Calculated properties

According to MEAM (force field), tetragonal MnFe₂Ni (P4/mmm) (-0.8% biaxial strain in the (001) plane) has a strain energy per atom of 0.737 meV per atom and a mean biaxial stress (tension positive) of -1.255 GPa. According to GGA-PBEsol, tetragonal MnFe₂Pt₂Pd₅ (P4mm) (-2.4% biaxial strain in the (001) plane, other dimensions held) (remark: doubtful) has a strain energy per atom of 24.87 meV per atom. At the r2SCAN+D3(BJ)-ATM level, α-NbO₂ (I4₁/a) (+1.2% shear strain between [001] and [110]) shows a strain energy per atom of 0.474 meV per atom and a shear stress τ of 1.119 GPa. At the MACE-MPA-0 (machine-learned potential) level, tetragonal TiAu₂ (I4/mmm) (+1.2% shear strain between [100] and [001]) shows a strain energy per atom of 0.559 meV per atom and a shear stress τ of 0.868 GPa. At the r²SCAN level, In6S7 (P21/m) (+1.6% uniaxial strain along [010], other dimensions held) shows a strain energy per atom of 1.638 meV per atom and a uniaxial stress (+ tensile, − compressive) of 1.457 GPa. At the r²SCAN level, tetragonal GeS₂ (I4̄2d) (-1.5% uniaxial strain along [001]) shows a strain energy per atom of 0.303 meV per atom and a uniaxial stress (+ tensile, − compressive) of -0.264 GPa. According to GGA-PBEsol, tetragonal In₄GaN₅ (I4̄) (+2.4% biaxial strain in the (001) plane) has a strain energy per atom of 7.404 meV per atom and a mean biaxial stress (tension positive) of 3.333 GPa. At the MEAM (force field) level, orthorhombic Co₅Al₇ (Amm2) (+1.5% shear strain between [100] and [010]) shows a strain energy per atom of 1.046 meV per atom and a shear stress τ of 1.711 GPa. At the MACE-MPA-0 (machine-learned potential) level, Na2CoNiO4 (C2/m) (+3.6% shear strain between [100] and [010]) shows a strain energy per atom of 2.220 meV per atom and a shear stress τ of 1.923 GPa. At the PET-MAD-S 1.6 (machine-learned potential) level, monoclinic Ru₄NiAl₅ (C2/m) (-3% uniaxial strain along [010]) shows a strain energy per atom of 12.03 meV per atom and a uniaxial stress (+ tensile, − compressive) of -9.883 GPa. At the r2SCAN+D3(BJ) level, monoclinic HfSnS₃Se (Cm) (-0.8% uniaxial strain along [010]) shows a strain energy per atom of 0.668 meV per atom and a uniaxial stress (+ tensile, − compressive) of -0.994 GPa. At the r²SCAN level, monoclinic Tl₂Cu₂ZrSe₄ (C2/m) (-0.5% biaxial strain in the (001) plane) shows a strain energy per atom of 0.388 meV per atom and a mean biaxial stress (tension positive) of -0.443 GPa.